First-principles data

TiIrSi₂ [#26] was studied in PET-OMat-S (machine-learned potential), where its formation energy equals -0.51 eV/atom.
Ti₂Pt₂S₃Se₅ [#6] (uniaxial [001] strain of +2.25%) was studied in rVV10, where its lowest optical phonon at the zone centre (negative if imaginary) equals -80.65 cm⁻¹.
LiNi2IO6 [R3] was studied in SevenNet-0 (machine-learned potential), where its lowest optical phonon at the zone centre (negative if imaginary) equals 140.6 cm⁻¹.
In experiments on unstrained SrS (NaCl structure, Fm-3m), the smallest direct gap is 4.83 eV (2 K, at X). rock-salt SrS [Fm-3m] (+1.6% uniaxial strain along [111], other dimensions held) was studied in AM05, where its calculated smallest direct gap equals 2.962 eV.
Within GGA-PBEsol, Ca₂Rh₂Mg [#71] is found to have a density of states within about 0.2 eV of the Fermi level of 0.525 states/eV per atom, a shear modulus (Hill average) of 29.61 GPa, a Young's modulus (Hill average) of 77.73 GPa, a Poisson's ratio (Hill average) of 0.313, a longitudinal speed of sound in a polycrystal of 4.684 km/s and a transverse speed of sound in a polycrystal of 2.445 km/s.
Hf₂InS [#160] was studied in PET-MAD-S 1.6 (machine-learned potential), where its shear modulus (Hill average) equals 47.71 GPa, its Young's modulus (Hill average) equals 126.6 GPa, its elastic constant C11 equals 176.5 GPa, its elastic constant C12 equals 93.70 GPa, its elastic constant C13 equals 99.43 GPa and its elastic constant C33 equals 160.4 GPa.
Pb4MgTeSe4 [I4/m] was studied in HSE06 hybrid DFT, where its calculated band gap equals 1.34 eV.
In3GaTeS3 [Pm] was studied in DFT-LDA (remark: doubtful: it relaxed to a cell whose proportions differ from the given one's by over 8%), where its formation energy equals -0.49 eV/atom.